Calculations on MnNi₄ in I4/mmm, tetragonal with MEAM (force field) (remark: without LO-TO splitting) yield a highest zone-center phonon frequency of 303 cm⁻¹. With DFT-PBEsol, we obtain for Zn₂AsI in P-6m2, hexagonal (under 0.5 GPa pressure) (remark: without LO-TO splitting) a highest zone-center phonon frequency of 193 cm⁻¹. With r2SCAN+D3(BJ), we obtain for InTe in R3m, rhombohedral (keeping the InSe lattice) (remark: without LO-TO splitting) a highest zone-center phonon frequency of 240 cm⁻¹. Calculations on Sn2SSe in Pmm2 with DFT-PBE (remark: without LO-TO splitting) yield a highest zone-center phonon frequency of 121 cm⁻¹. With optB88-vdW, we obtain for PtNiAl2 in P4/mmm (+3.38% shear strain between [010] and [001]) (remark: without LO-TO splitting) a highest zone-center phonon frequency of 373 cm⁻¹. With DFT-r2SCAN, we obtain for PtS in P4₂/mmc, tetragonal (remark: without LO-TO splitting) a highest zone-center phonon frequency of 473 cm⁻¹. With GFN1-xTB (tight binding), we obtain for SnSi₃C₄ in P3m1, trigonal (remark: without LO-TO splitting) a highest zone-center phonon frequency of 872 cm⁻¹. Calculations on Ga₃AlAs₄ in P3m1, trigonal with DFT-PBEsol (remark: without LO-TO splitting) yield a highest zone-center phonon frequency of 364 cm⁻¹.